First-principles data

P-doped silica glass (PSG, atomic P/Si = 1/8, Si32P4O74 supercell), reaction P-O + NH3 → P-NH2 + H-O of one molecule with one P-O bond, post-reaction structure for one representative 1.57 Å bond, target P linked to 4 O, leaving-group O linked to 1 P and 1 Si at 134° to that bond by r2SCAN+rVV10 (remark: the glass is a bond-switching model; other bonds change too) -> distance of the departing oxygen atom from the attacked phosphorus atom 2.75 angstrom, r(P_attacked–N_molecule) 1.60 angstrom, distance between the attacking molecule's nitrogen and the transferring hydrogen 3.52 angstrom, r(leaving O···transferred H) 0.97 angstrom
orthorhombic YPd2Si (yttrium palladium silicide) [Pnma, #62], r²SCAN geometry, cell setting with c < b < a by PBEsol + Boltzmann transport with a constant mean free path (remark: the same calculation in r2SCAN missed its lab check; so anisotropic that a polycrystal's value can lie far from the mean) -> low-field ordinary Hall constant at 295 K for a field applied along the a direction (positive if hole-like) -2.91 ×10⁻¹⁰ m³/C, low-field Hall coefficient R_0 for H ∥ b at T = 295 K 1.24 ×10⁻¹⁰ m³/C, ordinary weak-field Hall coefficient at 295 K with the field along the c axis (negative for electron-like carriers) -7.72 ×10⁻¹⁰ m³/C, ordinary ⟨R_H⟩ (295 K, B → 0, orientation average) -3.13 ×10⁻¹⁰ m³/C
B solute at the Σ9(221)[1-10] STGB in bcc Mo, Γ = 1/0.89 atoms/nm² by r²SCAN (remark: only its sign was checked against measurements) -> Rice-Wang change in work of separation per solute atom, solute at its most stable site on either fracture surface (negative if embrittling) 0.67 eV, change in work of separation per unit area (solute at its most stable site on either fracture surface) 0.12 J/m2
K–Fe pair (neutral atoms, isolated), lowest state found, referenced to the free atoms by scalar-relativistic ωB97M-V (remark: not checked against measurements) -> interaction energy at a separation of 1.8 Å 2.801 eV, interaction energy at a separation of 2 Å 1.314 eV, interaction energy at a separation of 2.2 Å 0.503 eV, interaction energy at a separation of 2.4 Å 0.033 eV
one W atom on free-standing pristine monolayer h-BN, at 2% biaxial tension by r2SCAN+rVV10 (remark: this method missed its lab check) -> binding energy at the most stable site, relative to the free atom (positive = bound) 0.37 eV, relative energy of the deepest site (zero: W atom in its bulk) 7.98 eV
amorphous Ta2O5 with 4.7×10¹⁴ OH/cm², reaction O-H* + MoOF4 → O-MoF4(OH)*, slab cell with a surface area of 1.27 nm² by HSE06-D3(BJ)//r2SCAN+rVV10 (remark: r2SCAN+rVV10 missed its lab check on barriers; a lower path may exist; a proton moves first, over the path's highest saddle; one patch of a glass that a learned potential made; the slab has a lower form) -> transition-state energy of a proton's move on adsorption (relative to the separated reactants) -1.08 eV
monoclinic HfO2 [P21/c, #14], tungsten at an interstitial site (W_{i}), charge +2, atom: Hf with 7 O at 2.04 to 2.31 Å and 1 W at 2.55 Å, 2.5 Å from the defect by PBEsol ΔSCF on r2SCAN geometries (remark: such values missed their lab check, which had only other elements; the frozen core may make Hf's shifts 10 to 20% too large; less sure, as charge may have moved towards the hole) -> Hf 4f core-level binding energy shift from the defect-free crystal -0.64 eV
freestanding (001)-oriented tetragonal Hf0.5Zr0.5O2 (P42/nmc) thin film with a thickness of 6 cation layers, Miller indices referred to a 3.6 × 3.6 × 5.2 Å cell, alternating Hf and Zr planes, 1×2 supercell, clean surfaces by LDA on r2SCAN+rVV10 geometries (remark: not checked against measurements; it may have no barrier to the lower form; only metastable) -> surface energy (mean of both faces) 1.7 J/m2, total energy relative to the bulk m-phase (P21/c) 538.8 meV per cation, magnitude of the vacuum-level offset between the two faces 0.00 eV
conversion of the ring species cyclo[CH2CH2CH2CH2CH]* to cyclo[CH2CH2CH2CHCH]* with release of H* onto Al/Ni-terminated NiAl(110) by harmonic transition-state theory on rev-vdW-DF2 (remark: this method missed its lab check on barriers) -> log10 of the forward rate coefficient in s⁻¹ at 200 °C 7.5, log10 of the forward rate coefficient in s⁻¹ at 300 °C 8.4, log10 of the forward rate coefficient in s⁻¹ at 400 °C 9.1, log10 k_b (s⁻¹ per site, unit coverages) at 300 °C 5.8
low-density a-InGaZnO4 (ρ = 4.75 g/cm³), O atom (bonded to 1 In and 2 Ga at 1.81 to 2.39 Å), defect-free, melt-quenched sample 2 by LAK on r2SCAN geometries (remark: such values missed their lab check; a learned potential made the glass) -> oxygen-17 quadrupolar coupling C_Q 5.09 MHz
third transition state in the aqueous cleavage of the In-O bond of In(OH)2(H2O)-OZn(OH)(H2O)2 (a cluster model of an oxide of In, Ga, Zn or Sn, such as IGZO or ITO) by HF2⁻, 3 further explicit waters, etchant at 1 mol/L, a path on which the metal first binds the new group; at this point: 2 H transfers by ωB97M-V/SMD//B3LYP-D4 -> Wiberg bond order (WBO) of the indium–oxygen bond to the leaving group 0.27, IAO-derived charge of the indium center 1.57 e, IAO partial charge of the leaving oxygen atom -0.91 e
Hf(C6H5O7)(OH)3²⁻ (aq), distorted octahedral, singlet, ligand bound by 1 alcohol OH and 2 carboxyl O, protonated at coordinated alcohol O; ligand, in any protonation state: citrate by B3LYP-D4/C-PCM with no outer waters -> largest harmonic wavenumber 3846 cm^-1
gas-phase ion-pair formation e⁻ + ZnCpCl → ZnCp⁺ + Cl⁻ + e⁻ by r2SCAN-D4//ωB97X-D3(BJ) (remark: not checked against measurements) -> thermochemical reaction threshold ΔE(0 K) 8.50 eV
4H-SiC, indium at the carbon position (In_{C}), 4H, hex. C site, net charge -1, 1E+20 defects/cc, excl. free-carrier scattering, orientation avg. by PBEsol (partly with r2SCAN force constants) + T-matrix and Boltzmann transport (remark: the same calculation in r2SCAN missed its lab check on dopants that give free carriers; the defect's scattering is probably a little low; from a small supercell, whose images affect the defect strongly) -> lattice thermal conductivity suppression (1 − κ_L/κ_L,0) at room temperature 69 %, added lattice thermal resistivity Δ(1/κ_L) at room temperature 5.3 m K/kW
the reaction N2H4* + Cl* → NH2NH* + HCl* on Ir(111) by rev-vdW-DF2 (remark: not checked against measurements) -> energy of reaction with all species adsorbed separately 0.85 eV
amorphous Si3N4 with 4.3 NH2 and 4.3 NH per nm², reaction N-H* + SiMe3Cl → N-SiMe3* + HCl (SiMe3Cl = chlorotrimethylsilane), 1.16 nm² cell by rev-vdW-DF2//r2SCAN+rVV10 (remark: r2SCAN+rVV10 missed its lab check on barriers; its edge-sharing tetrahedra may be unusually reactive; one patch of a glass that a learned potential made; the slab has a lower form) -> transition-state energy relative to the adsorbed state 0.92 eV, saddle-point energy relative to the isolated reactants 0.40 eV
amorphous phase of In-Ga-Zn-O with 2:1:3 cation stoichiometry, O atom (of a hydroxyl; neighbours Zn at 2.03 Å (which has 3 O), Zn at 2.08 Å (5 O), Zn at 2.09 Å (4 O), Zn at 2.20 Å (5 O); H at 1.059 Å; 1.06 Å from the defect) at interstitial H (charge -1; as a hydroxyl; nearest metals Zn at 2.3 Å, Zn at 2.4 Å, Zn at 2.5 Å, In at 2.5 Å and Zn at 2.7 Å) by LAK ΔSCF on r2SCAN geometries (remark: a learned potential made the glass; it may ionize in a larger cell; metals trap two of the electrons, and in HSE06 such forms are almost never as stable as charge +1; includes a lasting rearrangement of the glass; without the cell's charged background, about 0.2 eV higher per unit of positive charge) -> O 1s core-level binding energy shift relative to the O average in the defect-free film -0.04 eV
Xe–Pb pair (neutral atoms, isolated), energies in the center-of-mass system, classical scattering by the repulsive branch of the lowest state identified by scalar-relativistic r2SCAN (remark: not checked against measurements) -> momentum-transfer cross section at 100 eV 6.48 Å², momentum-transfer cross section at 300 eV 4.13 Å², momentum-transfer cross section at 1000 eV 2.39 Å², momentum-transfer cross section at 3000 eV 1.32 Å²
bond scission of adsorbed SiBr2CH3 that gives CH3* and SiBr2* on the Si-terminated (10-12) surface of NbSi2 by harmonic transition-state theory on r2SCAN+rVV10//rev-vdW-DF2 (remark: the same calculation in rev-vdW-DF2 missed its lab check on barriers) -> log10 of the forward rate coefficient in s⁻¹ at 200 °C 1.8, log10 of the forward rate coefficient in s⁻¹ at 300 °C 3.6, log10 of the forward rate coefficient in s⁻¹ at 400 °C 4.9, log10 k_b (s⁻¹ per site, unit coverages) at 300 °C 2.9
amorphous Al2O3 with a surface F density of 7.2 nm⁻², reaction HfCl4 → HfCl3* + Cl*, cell footprint 1.11 nm², gas pressure set to 10 Pa by transition-state theory on HSE06-D3(BJ)//r2SCAN+rVV10 (remark: r2SCAN+rVV10 missed its lab check on sticking probabilities; an unconfirmed saddle; includes a rearrangement of the surface; one patch of a glass that a learned potential made; the product can fall back, so it assumes a further step that takes 1 s; the slab has a lower form; with estimated vibrations) -> base-10 logarithm of the per-site net rate in s⁻¹ at 150 °C, assuming no competing reactions 4.1, base-10 logarithm of the per-site net rate in s⁻¹ at 250 °C, assuming no competing reactions 3.6, base-10 logarithm of the per-site net rate in s⁻¹ at 350 °C, assuming no competing reactions 2.1, base-10 logarithm of the per-site net rate in s⁻¹ at 450 °C, assuming no competing reactions -0.1
amorphous phase of In-Ga-Zn-O with 10:1:1 cation stoichiometry, In atom (bonded to 6 O; 3.14 Å from the defect) at interstitial H (charge +1; as a hydroxyl; nearest metals In at 2.5 Å, In at 2.6 Å, In at 2.6 Å, In at 2.9 Å and In at 3.1 Å) by LAK on r2SCAN geometries (remark: such values missed their lab check, which had only other elements; a learned potential made the glass) -> indium-115 quadrupolar coupling C_Q 217 MHz
gaseous Mo(CO)3(PH3), name: tricarbonyl(phosphine)molybdenum by ωB97M-V//ωB97X-D3(BJ) (remark: not checked against measurements; far from the other functionals) -> adiabatic ionization energy (AIE) 7.22 eV
α-cristobalite SiO2(101) surface with 4.9 single silanol groups per nm², F atom (bonded to Ga; accepting an H bond from O; one of 2 alike) of intact adsorbed GaF3, surface coverage 0.61 nm⁻² by PBEsol ΔSCF on r2SCAN+rVV10 geometries (remark: not checked against measurements) -> F 1s XPS chemical shift referenced to the F atom bonded to Ga in the free GaF3 molecule -1.61 eV
gas-phase reaction GeH3(nPr) → GeH2 + C3H8 by transition-state theory on ωB97M(2)//PBE0-D3(BJ) (remark: not checked against measurements) -> decadic logarithm of k∞ in s⁻¹ at a temperature of 200 °C -14.5, decadic logarithm of k∞ in s⁻¹ at a temperature of 300 °C -9.6, decadic logarithm of k∞ in s⁻¹ at a temperature of 400 °C -6.1